First-principles data

SrCuGa [P-62m] / r²SCAN / resistivity times mean free path along worst axis 17.2 ×10⁻¹⁶ Ω m²